Simulation summary

Formula & Space group & Theory & Result \\
\hline
C7H9NO2S & P1 & r2SCAN+rVV10 & nearest neighbours (H–N) 1.02 Å; nearest neighbours (C–H) 1.08 Å; nearest neighbours (C–C) 1.39 Å; nearest neighbours (O–S) 1.44 Å \\
Ba2Pt3CuSb4 & P-4m2 & r²SCAN & nearest neighbours (Pt–Sb) 2.70 Å; nearest neighbours (Cu–Sb) 2.73 Å; nearest neighbours (Ba–Pt) 3.52 Å \\
CdNiIO6 & P-31c & r²SCAN & nearest neighbours (I–O) 1.89 Å; nearest neighbours (Ni–O) 1.94 Å; nearest neighbours (Cd–O) 2.31 Å \\
CaAlOsO6 & P-31c & r²SCAN & nearest neighbours (Os–O) 1.88 Å; nearest neighbours (Al–O) 1.89 Å; nearest neighbours (Ca–O) 2.38 Å \\